DFT results

gaseous Hf(NMe2)3(OSiH3)⁻ (doublet, anion of: tris(dimethylamido)(siloxo)hafnium) was studied in ωB97X-D3(BJ) (remark: the ion is at best metastable), where its largest N–Hf–O bond angle equals 166 °.